monoclinic La2Co2SiGeP2 (P2_1/m, no. 11), spins ferromagnetic
functional: HSE
density of states within about 0.4 eV of the Fermi level: 0.266 states/eV per atom
spin polarisation near the Fermi level: 31.98 %
largest spin moment on one atom: 1.836 μB

monoclinic Ca2PtRhSi2 (P2_1/m, no. 11)
functional: r²SCAN
density of states within about 0.4 eV of the Fermi level: 0.514 states/eV per atom